Crystal	System	Method	Remark	Formation energy (against Mo(s), HCl(g) and H2(g)) [eV]
MoCl adsorbed on Mo(321) with an Si precoverage of 16.2 nm⁻²	simulation cell of 1.11 nm² in the surface plane	rev-vdW-DF2	this method missed its lab check on clean surfaces	-1.24